* S in place of Cu at the metastable CSL interface of Al-terminated θ-CuAl2 (001) and Ta-terminated TaN (0001) in the WC structure type, substitutional solute on the Cu sublattice at 3.2 Å from the interfacial plane, 1.08 nm² per solute, 3:15 supercell matching, rotation 15°, in-plane strain in TaN of 0.1% and -3.7%: r²SCAN (remark: not checked against measurements; an idealized interface, with no sites tried inside the TaN; the clean interface may be only metastable; the solute relaxes over 1 Å off that site) segregation energy from its most stable form, off the lattice sites beside an empty Cu site, in bulk CuAl2 (negative if bound) -1.45 eV